Within rev-vdW-DF2, the reaction N2H4* → 2 NH2* on Ru(0001) precovered with 2.5 acac per nm² (1.59 nm² cell, acac: acetylacetonate) (remark: this method missed its lab check on clean surfaces' barriers; any barrier to entering the layer is left out) is found to have an energy of the transition state relative to the gas-phase reactant of -1.58 eV.